We ran HSE06 on MgCd₂ZnTe₂S₂ (Cmm2) and found that its formation energy per atom is -0.79 eV per atom. We ran PBEsol on Na₃LiS₄ (C222) and found that its formation energy per atom is -0.79 eV per atom. When HfTiPt9In (I4/mmm) is calculated with LDA (remark: doubtful: it includes the strain energy of another functional's geometry), the formation energy per atom is -0.83 eV per atom. When Zr₂PtNi (Pmn2₁) is calculated with r2SCAN, the formation energy per atom is -0.82 eV per atom. We ran HSE06 on K₃AgH₄ (Imm2) and found that its formation energy per atom is -0.10 eV per atom. We ran r2SCAN on VMnFeAl (F-43m) (remark: doubtful) and found that its formation energy per atom is -0.22 eV per atom. We ran rev-vdW-DF2 on Rh₃Ga₂S₂ (R-3m) and found that its formation energy per atom is -0.55 eV per atom. We ran optB88-vdW on a sheet of HfTaS3Se (Pm) (1 layer) (remark: doubtful: it includes the strain energy of another functional's geometry) and found that its formation energy per atom is -1.35 eV per atom.